Calculated properties

- GaTaSe2 (P-6m2): r2SCAN meta-GGA band centre from the Fermi level (filled shells, Se 4p) -3.59 eV
- monoclinic Bi$_5$Se$_5$S$_2$ (C2/m): r²SCAN+rVV10 band centre from the Fermi level (filled shells, S 3p) -3.99 eV